Computed values

MACE-MPA-0 (machine-learned potential) gives Ag₃RhCo₆ (space group P3m1, trigonal) a minimum optical phonon frequency ω_min at the Γ point (imaginary modes negative) of 28.98 cm-1.

M06-SX predicts that GeSi₃C₃Sn (space group P3m1, trigonal) (under uniaxial strain of -1% in the [0001] direction) has a density of states N(E) averaged over approximately EF ± 0.4 eV of 0.073 states/eV per atom.

SOGGA gives In₄AlAs₂Sb₃ (space group Imm2, orthorhombic) a VRH shear modulus G of 23.31 GPa, a Young's modulus (Voigt–Reuss–Hill average) of 60.65 GPa, a polycrystalline Poisson's ratio ν (Hill average) of 0.301, an empirically estimated Vickers hardness of 3.520 GPa, a vL (polycrystal) of 3.874 km s⁻¹ and an aggregate shear-wave velocity VS of 2.068 km s⁻¹.

DFT (PBEsol) gives SrWF₆ (space group C2/m, monoclinic) a mean W-site bond distance (CN = 6) of 1.973 Å.

hybrid DFT (HSE06) predicts that Al₂SSeTe (space group Cm, monoclinic) has a calculated energy gap of 2.20 eV.

PET-OMat-S (machine-learned potential) gives W4NiRhAl6 (space group P-3m1) a formation energy of -0.26 eV atom⁻¹.

DFT (PBEsol) gives Ti₃Co₃RuAl (space group C222₁, orthorhombic) a formation energy of -0.57 eV atom⁻¹.

PET-OMat-S (machine-learned potential) gives Co₂Pt₃Cu₂ (space group R3m, rhombohedral) (remark: without LO-TO splitting) a top zone-centre optical mode of 257 cm-1.